Calculated properties

1. Ge4Se3S (P-1, No. 2), Br_Se defect, ordered alloy, Wyckoff position 2i, coordinated by 3 Ge at an average distance of 2.56 Å: r2SCAN+rVV10 nearest-neighbour Br–Ge distance, charge state +1 2.65 Å, off-centre displacement of the Br atom at charge +1 0.09 Å, nearest-neighbour Br–Ge distance, charge state -1 2.63 Å, off-centre displacement of the Br atom at charge -1 0.07 Å